Calculated properties

MS-B86bl predicts that Sr₄SO₃ [#215] has a heat of formation of -2.28 eV/atom.